At the rev-vdW-DF2 level, the band of the Si-O stretch of OH bonded to Si (mixed with the bend of OH bonded to Si; motion of the slab's own bonds; the lower in wavenumber of 2 such; one mode per cell) at the reacting site after the step O-HfCl3* + iPrOH → O-HfCl2(OiPr)* + HCl (earlier: HfCl4 binds at O-H and loses Cl as HCl) on hydroxylated α-cristobalite SiO2(101) (single silanols, 4.9 OH/nm²) (A_cell = 1.6 nm²) (remark: such values missed their lab check in r2SCAN+rVV10; the product may have lower forms) shows a band position (harmonic approximation) of 903 cm-1.